crystal; space group; system; method; result
copper (Cu); Fm-3m; foreign Zn atom on the (111) crystal face, unreconstructed, with the B step (close-packed, with a triangular microfacet), on the vicinal (332) surface with terraces 11.7 Å wide, one Zn per 7.6 Å of step, with Zn in place of a step-edge Cu atom; DFT (PBEsol); "height h above the ideal (unrelaxed) step edge -0.06 angstrom; lateral distance from the unrelaxed step edge (positive towards the lower terrace) -0.05 angstrom; shortest Zn-Cu interatomic distance 2.51 angstrom"
titanium mononitride (TiN); Fm-3m; atomic nitrogen adsorbed on the (100) surface, unreconstructed, with the step along [010], on the vicinal (501) surface with terraces 10.5 Å wide, one N per 8.4 Å of step, with N at the step, bonded to 1 Ti of the step's foot and 1 Ti of the step's edge; DFT (PBEsol); "height h above the ideal (unrelaxed) step edge 0.01 angstrom; lateral distance from the unrelaxed step edge (positive towards the lower terrace) 1.85 angstrom; shortest N-Ti interatomic distance 1.80 angstrom"
Ir; Fm-3m; solute Cu on the (111) surface, unreconstructed, with the B step (close-packed, with a triangular microfacet), on the vicinal (332) surface with terraces 12.5 Å wide, one Cu per 8.1 Å of step, with Cu in place of a top-layer Ir atom at the step's foot; DFT (PBEsol); "height h above the ideal (unrelaxed) step edge -2.16 angstrom; lateral distance from the unrelaxed step edge (positive towards the lower terrace) 0.89 angstrom; shortest Cu-Ir interatomic distance 2.63 angstrom"